Calculations on In5P3As2 (R3m) with r²SCAN yield an average electron effective mass of 0.05 m_e.
With PET-OMAD-S+D3(BJ) (machine-learned potential), we obtain for Cd3Se2Te (Cmc2_1, No. 36) (-2.4% uniaxial deformation along [100]) an E_strained − E_unstrained of 2.119 meV atom⁻¹ and a uniaxial normal stress (compression negative) of -0.960 GPa.
With rSCAN, we obtain for EuTiO3 (Pm-3m, No. 221) ((110) in-plane biaxial strain of +2.4%) a maximum local spin moment of 6.432 μB.
Calculations on Hf2ZrSnO8 (P-4m2) with GGA-PBE (remark: doubtful: it includes the strain energy of another functional's geometry) yield a formation energy per atom of -2.92 eV/atom.
Calculations on ScYBiAlO6 (R3, No. 146) with SevenNet-l3i5 (machine-learned potential) yield a cell volume per atom of 12.8 Å³/atom.
Calculations on Ru3IrO8 (Cmmm, No. 65) ((010) in-plane biaxial strain of +2%) with WC yield an average DOS within approximately ±0.4 eV of the Fermi level of 0.568 states/eV per atom.
With MACE-MPA-0 (machine-learned potential), we obtain for NaLaSn2O6 (I-42m, No. 121) ((110) in-plane biaxial strain of -1%) a cell volume per atom of 13.1 Å³/atom.
Calculations on KLaZr2O6 (Amm2) with GGA-PBE yield a cell volume per atom of 14.5 Å³/atom.